First-principles data

ZrPdAg in I4mm by hybrid DFT (HSE06) -> average DOS within approximately ±0.2 eV of the Fermi level 0.314 states/eV per atom, mean magnitude of the group velocity on the Fermi surface 6.349 10⁵ m/s
LiTaTe₂ in P6₃/mmc, No. 194 by optB88-vdW -> Debye temperature (elastic) 243.5 K